formula	symmetry	case	method	remark	result
γ-Ge₃N₄	-	germanium self-interstitial (Geᵢ)	r2SCAN with HSE06 band edges	further charges may be stable	spectral width of the emission at room temperature (h⁺ capture, initial q = 0) 0.43 eV
orthorhombic LaScO₃	-	antisite scandium on the lanthanum sublattice (Sc_La)	r2SCAN with HSE06 band edges	-	spectral width of the emission at room temperature (e⁻ capture, initial q = +1) 0.67 eV
K₄GeSe₄	P4̄3n	arsenic incorporated on the selenium sublattice (As_Se), lattice site 24i, frac. coords [0.1, 0.35, 0.61]	r2SCAN+rVV10 with HSE06 band edges	-	spectral width of the emission at room temperature (h⁺ capture, initial q = -1) 0.38 eV
C₇H₁₀Al₃FNO₁₂P₃	P1̄	missing hydrogen atom (v_H), lattice site 2i, frac. coords [0.07, 0.42, 0.41]	r2SCAN+rVV10 with HSE06 band edges	-	spectral width of the emission at room temperature (h⁺ capture, initial q = -1) 0.74 eV
wurtzite MgSe	-	missing selenium atom (v_Se)	r2SCAN+rVV10 with HSE06 band edges	further charges may be stable	spectral width of the emission at room temperature (h⁺ capture, initial q = 0) 0.61 eV
zircon-type LuVO₄	I4₁/amd	zirconium incorporated on the lutetium sublattice (Zr_Lu)	r2SCAN with HSE06 band edges	further charges may be stable	spectral width of the emission at room temperature (h⁺ capture, initial q = 0) 0.66 eV
β-Li₃TaO₄	C2/c	antisite lithium on the tantalum sublattice (Li_Ta)	r2SCAN with HSE06 band edges	-	spectral width of the emission at room temperature (h⁺ capture, initial q = -4) 0.70 eV
tetragonal perovskite BaTiO₃	-	nickel incorporated on the barium sublattice (Ni_Ba)	HSE06	By its imaginary polar vibration the perfect crystal would distort at 0 K, and these numbers are for the undistorted form	spectral width of the emission at room temperature (e⁻ capture, initial q = +1) 0.65 eV